Computed values

[r2SCAN+SOC] LiTlIn2I4 (space group P2/m, monoclinic): magnitude of the valence-band spin splitting = 0.00 meV, valence-band spin-splitting constant = 0.00 eV Å, energy separation of the spin-split conduction bands = 0.00 meV, spin-splitting coefficient αCB = 0.00 eV Å
[r2SCAN+SOC] Li3Y2AcS6 (space group C2/m, monoclinic): magnitude of the valence-band spin splitting = 0.00 meV, valence-band spin-splitting constant = 0.00 eV Å, energy separation of the spin-split conduction bands = 0.00 meV, spin-splitting coefficient αCB = 0.00 eV Å
[r2SCAN+SOC] low-temperature Tl3PbBr5: magnitude of the valence-band spin splitting = 25 meV
[r2SCAN+SOC] vacancy-ordered double perovskite Cs2HfCl6: magnitude of the valence-band spin splitting = 0.00 meV, valence-band spin-splitting constant = 0.00 eV Å, energy separation of the spin-split conduction bands = 0.00 meV, spin-splitting coefficient αCB = 0.00 eV Å
[r2SCAN+SOC] Ca3PI3 (space group I4_132, cubic): magnitude of the valence-band spin splitting = 0.00 meV, energy separation of the spin-split conduction bands = 0.00 meV
[r2SCAN+SOC] CaCd4O5 (space group I4/m, tetragonal): magnitude of the valence-band spin splitting = 0.00 meV, valence-band spin-splitting constant = 0.00 eV Å, energy separation of the spin-split conduction bands = 0.00 meV, spin-splitting coefficient αCB = 0.00 eV Å
[r2SCAN+SOC] ReAlGe (space group I4mm, tetragonal): magnitude of the valence-band spin splitting = 19 meV, valence-band spin-splitting constant = 0.89 eV Å, energy separation of the spin-split conduction bands = 190 meV
[r2SCAN+SOC] ZnBeGe2N4 (space group I-4): magnitude of the valence-band spin splitting = 0.00 meV, energy separation of the spin-split conduction bands = 0.00 meV
[r2SCAN+SOC] C12H17AlK4O18 (space group P-1, triclinic): magnitude of the valence-band spin splitting = 0.00 meV, valence-band spin-splitting constant = 0.00 eV Å, energy separation of the spin-split conduction bands = 0.00 meV, spin-splitting coefficient αCB = 0.00 eV Å
[r2SCAN+SOC] Ti(HPO3)2 (space group P-3): magnitude of the valence-band spin splitting = 0.00 meV, valence-band spin-splitting constant = 0.00 eV Å, energy separation of the spin-split conduction bands = 0.00 meV, spin-splitting coefficient αCB = 0.00 eV Å
[r2SCAN+SOC] Ta2O5 (space group C2, monoclinic): magnitude of the valence-band spin splitting = 0.00 meV, energy separation of the spin-split conduction bands = 7 meV, spin-splitting coefficient αCB = 0.19 eV Å
[r2SCAN+SOC] Pb4Ti3TeO13 (space group R3m, rhombohedral): magnitude of the valence-band spin splitting = 0.00 meV, energy separation of the spin-split conduction bands = 0.00 meV, spin-splitting coefficient αCB = 0.09 eV Å
[r2SCAN+SOC] C6H12N2O5S (space group P-1, triclinic): magnitude of the valence-band spin splitting = 0.00 meV, valence-band spin-splitting constant = 0.00 eV Å, energy separation of the spin-split conduction bands = 0.00 meV, spin-splitting coefficient αCB = 0.00 eV Å
[r2SCAN+SOC] Ca(OH)2 (space group P21/c): magnitude of the valence-band spin splitting = 0.00 meV, valence-band spin-splitting constant = 0.00 eV Å, energy separation of the spin-split conduction bands = 0.00 meV, spin-splitting coefficient αCB = 0.00 eV Å
[r2SCAN+SOC] BaGaGeH (space group P3m1): magnitude of the valence-band spin splitting = 0.00 meV, energy separation of the spin-split conduction bands = 0.00 meV, spin-splitting coefficient αCB = 0.18 eV Å
[r2SCAN+SOC] Tl2SrCdCl6 (space group R-3, rhombohedral): magnitude of the valence-band spin splitting = 0.00 meV, valence-band spin-splitting constant = 0.00 eV Å, energy separation of the spin-split conduction bands = 0.00 meV, spin-splitting coefficient αCB = 0.00 eV Å